Simulation summary

Calculations on a regular Zr-O bond near the interface of amorphous ZrO2 on amorphous SiO2 (2.1 Å into the amorphous ZrO2 from interface 1, total charge 0, reaction: Zr-O + H2O → Zr-OH + H-O) with r²SCAN+rVV10 (remark: one path at one site in one model; the bonds that change differ from those named; an end point may not be fully relaxed; may include a change elsewhere in the stack; the path dips below its end; not checked against measurements) yield an energy of the final state relative to the neutral site alone and H2O in the gas of 0.43 eV.